optB88-vdW//rev-vdW-DF2 run on N2O* → N2* + O* on Rh(111) precovered with 3.0 PF3/nm², 1.01 nm² cell (remark: not checked against measurements) finished: reaction energy (each species adsorbed separately) = -2.65 eV
transition-state theory on PBEsol run on one Rh adatom at the triangular-microfaceted B step of the Pt(111) surface (remark: the same calculation in r2SCAN+rVV10 missed its lab check on barriers; functionals disagree on its spin) finished: rate per path of hopping on the terrace (25 °C) = 1.2e+08 s⁻¹, rate per path of hopping on the terrace (100 °C) = 8.7e+08 s⁻¹, rate per path of hopping on the terrace (250 °C) = 8.6e+09 s⁻¹, rate per path of hopping on the terrace (400 °C) = 3e+10 s⁻¹
r²SCAN+rVV10 run on Ru(0001) with one hcp-bound O atom per four top-layer Ru atoms (2×2 periodicity), C atom (bonded to 2 H, N and C; one of 2 alike) of intact adsorbed SiH3(NEt2), coverage 0.99 per nm² (remark: at best metastable, as a reacted form is lower) finished: shortest bond length C-H = 1.09 Å, longest bond length C-H = 1.10 Å, bond length C-N = 1.46 Å, bond length C-C = 1.52 Å, height above the adsorbate-free surface's top heavy atom = 3.1 Å
LDA on r²SCAN+rVV10 geometries run on a free-standing (001) film of 6 cation layers cut from antipolar orthorhombic (Pbca) Hf0.5Zr0.5O2, indexed on a 10.0 × 5.2 × 5.1 Å cell, Hf and Zr in alternate planes, bare, doped with 2 Gd for Hf and 1 O vacancy per 53 Å² cell, dopants in the second cation layer (remark: not checked against measurements; includes a lasting rearrangement of the host) finished: solution energy (taking up bixbyite Gd2O3 and giving off monoclinic HfO2) = -0.438 eV per Gd, change on doping in the vacuum-level step (face near the dopants minus far face) = 1.03 eV
rev-vdW-DF2//r²SCAN+rVV10 run on acetylacetone (enol) adsorbed on GaAs(100)-(2×2), ending in As-S pairs, coverage 0.78 per nm², intact (remark: not checked against measurements) finished: adsorption energy (negative if bound) = -0.72 eV
r²SCAN+rVV10 run on hydroxylated m-HfO2(-111) (2.3 terminal OH nm⁻², 2.3 bridging OH nm⁻²), reaction O-H* + CoCp2 → O-Co(C5H5)* + CpH (first ligand exchange), 1.31 nm² cell (remark: its electronic state is in doubt) finished: length of the new Co-O bond in the product = 1.96 Å
HSE06 hybrid DFT run on chlorine substituting for oxygen in amorphous gallium zinc oxide with Ga:Zn = 5:1 (remark: a learned potential made the glass; not checked against measurements) finished: standard deviation over sites of the reaction energy of filling the O vacancy (from ½Cl2, charge 0 when empty and +1 when filled, Fermi level at the conduction band minimum) = 0.67 eV
LAK on r²SCAN geometries run on indium zinc oxide (amorphous, 1 In per 2 Zn), Zn atom (bonded to 4 O; 2.85 Å from the defect) at an O vacancy (charge +2; the missing O was bonded to 3 Zn; nearest metals Zn at 2.1 Å, Zn at 2.2 Å, Zn at 2.8 Å, Zn at 2.8 Å and Zn at 3.2 Å) (remark: such values missed their lab check; a learned potential made the glass; the sign means little, as η is near 1) finished: quadrupole coupling C_Q of ⁶⁷Zn = -20.4 MHz
r2SCAN meta-GGA run on wurtzite ZnO (P63mc), interstitial C, charge +1, 1 unpaired electron (remark: rough, as an atom is too loosely held to be harmonic) finished: stretching force constant between C and O (the nearest O) = 71.4 eV/Å², stretching force constant between C and Zn (the 2 nearest Zn) = 4.6 eV/Å²
HSE06 on r²SCAN+rVV10 geometries run on (La, Sc) co-substituted perovskite BaTiO3 (2 La on Ba sites and 2 Sc on Ti sites per 8 formula units), one quasi-random cell, stress-free (remark: not checked against measurements) finished: energy relative to 0.75 perovskite BaTiO3 + 0.25 perovskite LaScO3 = 6.6 meV per formula unit
LAK on r²SCAN geometries run on crystalline InAs (F-43m) containing 6.25 Pb_In impurities per hundred In sites (1.1×10²¹ cm⁻³), periodic impurity array (q = 0), undoped r2SCAN+rVV10 latt. params., w/o SOC (remark: not checked against measurements; its carriers are neither clearly free nor bound) finished: shift of the valence band edge on doping (aligned at the host's cores) = -0.014 eV, spectral weight kept by the valence band edge = 99 %, share of the valence band edge on Pb = 1.5 %, spin splitting of the valence band edge (minority minus majority) = 0.037 eV
r2SCAN meta-GGA run on c-boron nitride, S-vacancy pair (S(N)–V(B)), in its lowest form at each charge (remark: not checked against measurements) finished: transition level above valence band (-1/-2) = 2.88 eV, pressure coefficient of the transition level's height above the valence band (-1/-2) = 16 meV/GPa, pressure coefficient of the transition level's depth below the conduction band (-1/-2) = -12 meV/GPa
LAK on r²SCAN geometries run on crystalline InAlP2 (P-4m2) with 3.4×10²⁰ cm⁻³ of Be impurities at 3.12% Al-site occupancy, ordered alloy, periodic array of neutral dopants, at the undoped r2SCAN lattice, no spin-orbit coupling (remark: not checked against measurements) finished: shift of the valence band edge on doping (aligned at the host's cores) = 0.052 eV, spectral weight kept by the valence band edge = 97 %, share of the valence band edge on Be = 0.4 %, shift of the conduction band edge on doping (aligned at the host's cores) = 0.034 eV, spectral weight kept by the conduction band edge = 100 %, share of the conduction band edge on Be = 0.2 %
r2SCAN meta-GGA run on amorphous multicomponent oxide with In, Ga and Zn cations in a mole ratio of 1:3:6, O atom (bonded to 1 In, 1 Ga and 1 Zn; 1.97 Å from the defect) at interstitial H (charge +1; as a hydroxyl; nearest metals Zn at 2.4 Å, Zn at 2.4 Å, Zn at 2.6 Å, Ga at 2.8 Å and Zn at 2.8 Å) (remark: such values missed their lab check; a learned potential made the glass; includes a lasting rearrangement of the glass) finished: quadrupole coupling C_Q of ¹⁷O = 3.42 MHz, field-gradient asymmetry η = 0.26
r2SCAN meta-GGA run on monoclinic gallium oxide, Li-Zr pair (Li(Ga)–Zr(Ga)), charge -1, on the Ga site with 6 O at 1.94 to 2.07 Å, atom: Zr with 6 O at 1.94 to 2.28 Å, part of the defect finished: Bader charge of Zr (ground state) = 2.65 e
PBEsol on HSE06 geometries run on rutile tin dioxide, Ca-on-Sn substitution, charge -1, spin 1/2, about Cs symmetry finished: net spin on all the Ca atoms = 0.00 electrons, net spin on all the O atoms = 1.03 electrons, net spin on all the Sn atoms = -0.03 electrons
r²SCAN+rVV10 run on planar-constrained hexagonal h-Al0.67Sc0.33N with 2.08% of the cations replaced by Zn and 2.08% by Ti, stress-free, one quasi-random Al30Sc16TiZnN48 cell finished: effective coordination number of Ti = 4.8, mean bond length of Ti = 1.996 Å, effective coordination number of N = 4.5, mean bond length of N = 2.016 Å
r²SCAN ΔSCF run on 4H-SiC (P63mc), Co on Si's site, 4H polytype, charge +1, on the Si site with 4 C at 1.89 to 1.90 Å, atom: Co with 4 C at 1.88 to 1.90 Å, part of the defect (remark: such values missed their lab check, which had only other elements) finished: core-level Co 2p binding-energy shift (relative to interstitial Co at charge -1) = 4.29 eV, initial-state part of the Co 2p shift (relative to interstitial Co at charge -1) = 4.29 eV, final-state (screening) part of the Co 2p shift (relative to interstitial Co at charge -1) = 0.00 eV
r2SCAN meta-GGA run on indium zinc oxide (amorphous, 2 In per 1 Zn), O atom (bonded to 2 In and 2 Zn; 2.92 Å from the defect) at an O vacancy (charge 0; the missing O was bonded to 1 In and 2 Zn; nearest metals Zn at 1.7 Å, In at 1.8 Å, Zn at 2.4 Å, In at 3.5 Å and In at 3.5 Å) (remark: such values missed their lab check; a learned potential made the glass; includes a lasting rearrangement of the glass) finished: quadrupole coupling C_Q of ¹⁷O = 3.27 MHz, field-gradient asymmetry η = 0.69
ωB97M-V/SMD//B3LYP-D4 run on reaction of the F⁻ anion with the silicon nitride model compound SiF3-NHSiF3 to break the Si–N bond under aqueous conditions, 3 further explicit waters, etchant at 1 mol/L, associative path (remark: this method missed its lab check) finished: electronic energy of the first transition state relative to the separated reactants (Si-F forms) = -40.3 kJ/mol, electronic energy of the first intermediate relative to the separated reactants (adduct) = -128.8 kJ/mol, electronic energy of the second transition state relative to the separated reactants (Si-O forms) = -109.5 kJ/mol, electronic energy of the second intermediate relative to the separated reactants (adduct) = -124.2 kJ/mol, electronic energy of the third transition state relative to the separated reactants (3 H transfers) = -75.4 kJ/mol, electronic energy of the third intermediate relative to the separated reactants (adduct) = -134.7 kJ/mol
HSE06 hybrid DFT run on HfZrO4 (Pc), Ge on Hf's site, net spin 1 μB at charge -1 and 0 μB at charge -2 (remark: one charge is never the lowest (negative U); such values missed their lab check) finished: emission width at 0 K (electron capture at charge -1) = 0.58 eV
r2SCAN meta-GGA run on Au at a Σ = 11 (332)[1-10] symmetric tilt GB in body-centred cubic Mo, substituting on the most compressed Mo site, one solute atom per 0.93 nm² (remark: this method missed its lab check) finished: segregation energy from a substitutional site in bulk Mo (negative if bound) = 0.25 eV
HSE06 hybrid DFT run on interstitial H near the interface of amorphous SiO2 on β-Ga2O3(-201), 1.6 Å into the amorphous SiO2 from interface 2, bonded to 1 O at charge +1, bonded to 1 Ga at charge -1 (remark: one site in one model; the H stays a proton, with its electrons on the stack's own atoms; its depth differs with its charge; this method missed its lab check) finished: effective correlation energy U (charge 0) = -4.36 eV
rev-vdW-DF2 run on atomic I overlayer on θ-CuAl2(101), Al/Cu-terminated, 1.41 nm² cell finished: work function (4.3 per nm²) = 4.58 eV, mean Bader charge per adsorbate (4.3 per nm²) = -0.55 e, work function (5.0 per nm²) = 4.64 eV, mean Bader charge per adsorbate (5.0 per nm²) = -0.56 e, work function (6.4 per nm²) = 4.66 eV, mean Bader charge per adsorbate (6.4 per nm²) = -0.56 e